monoclinic TaMo4Si3 in C2/c, neutral silicon-site vacancy (V_Si) (next to 8 Mo and 2 Si), supercell size: 32 atoms by HSE06 → average DOS within approximately ±0.4 eV of the Fermi level 0.476 states/eV per atom
Y5Zr3N8 in R-3m, Hf substituting for Zr, 1 in 6 by HSE06 → average DOS within approximately ±0.4 eV of the Fermi level 0.180 states/eV per atom
cubic MgLa7 in Fm-3m, neutral magnesium antisite on the lanthanum site (Mg_La) (next to 12 La), 32-atom supercell, Mg-rich conditions by SevenNet-0 (machine-learned potential) → E_form -0.2 eV
rhombohedral NaBa3RuO6 in R-3c by LDA (remark: not the ground state) → largest atomic spin magnetic moment 1.822 μB
monoclinic Ta2RuSi2 in C2/m, neutral silicon-site vacancy (V_Si), 30-atom supercell, elemental reference states by r2SCAN → E_form 3.2 eV
monoclinic Zr5N5O2 in C2/m, neutral zirconium-site vacancy (V_Zr) (next to 5 N and 2 O), 36-atom supercell, elemental reference states by r2SCAN → E_form 7.1 eV
CuAu5Ag2In6Sn2 in Fmm2 by SG4 → calculated VBM–CBM gap 0.0 eV
MoWO4F4 in C2/m by r2SCAN+rVV10 (remark: doubtful) → electron band mass 0.85 m0
beta-LiSn in I41/amd, neutral Sn vacancy (site 1 of 2), 24-atom cell, Li-rich by r2SCAN → E_form 0.4 eV
Zr2Pd4ZnAl in P-3m1 by LDA → calculated VBM–CBM gap 0.0 eV
Ge8Si5C3 in Cm, neutral Si vacancy (site 5 of 5), 48-atom cell by PBEsol → average DOS within approximately ±0.4 eV of the Fermi level 0.221 states/eV per atom
K3NbO2Se2 in Fmm2 by PBEsol → hole eff. mass (directional harmonic avg.) 1.626 m0, Hill shear modulus 8.29 GPa, E_VRH 20.99 GPa, maximum phonon frequency at Γ (simulation cell) 829.6 1/cm, νH 0.265, polycrystalline longitudinal sound velocity 3.018 km/s
monoclinic Nb2AsP in C2, carbon incorporated on the phosphorus sublattice (C_P) (site 2 of 2), on 1 of 9 sublattice sites by PBEsol → ΔE_sub 2.9 eV
orthorhombic CaZn2GaAl in Imm2, (100) surface plane, 6.1 Å slab by PBEsol → average DOS within approximately ±0.2 eV of the Fermi level 0.607 states/eV per atom
monoclinic TaRu3 in C2/m, neutral tantalum-site vacancy (V_Ta), 32-atom supercell, Ta-rich conditions by r2SCAN+SOC → E_form 4.4 eV
monoclinic Y4BiAs2Se in P2/m, tantalum incorporated on the yttrium sublattice (Ta_Y) (next to 3 As, 2 Bi and 1 Se), on 1 of 16 sublattice sites by HSE12s → average DOS within approximately ±0.4 eV of the Fermi level 0.251 states/eV per atom
tetragonal Zr2Ti2CrN5 in I4mm by r2SCAN (remark: not the ground state) → lattice parameter a 3.121 Å, lattice parameter c 21.77 Å, density 6.269 g/cm3, mean NN distance 2.102 Å, minimum atomic pair distance r_min 2.029 Å
HgZn2Te3 in I-4m2 by PBEsol → heat of formation -0.3 eV/atom
Sn6CGe5 in P1, In substituting for Sn (site 6 of 6), 1 in 12 by HSE06 → average DOS within approximately ±0.4 eV of the Fermi level 0.127 states/eV per atom
Hf6NiSe2 in P31m, neutral Hf vacancy (11-fold site), 27-atom cell by PBEsol → average DOS within approximately ±0.4 eV of the Fermi level 0.672 states/eV per atom
Sr2MgIn7 in P-4m2, neutral Ar interstitial, 30-atom cell by HSE06 → average DOS within approximately ±0.4 eV of the Fermi level 0.225 states/eV per atom
tetragonal Ca3Ag2Zn in P4/mmm, zirconium incorporated on the calcium sublattice (Zr_Ca) (next to 4 Ag and 4 Zn), on 1 of 12 sublattice sites by HSE06 → ΔE_sub 0.4 eV
Zn2SnAs3 in Cc, (010) surface, 6.1 Å film by HISS → average DOS within approximately ±0.2 eV of the Fermi level 0.665 states/eV per atom
rhombohedral Ni2Se3 in R-3c by HSE06 → average DOS within approximately ±0.2 eV of the Fermi level 0.440 states/eV per atom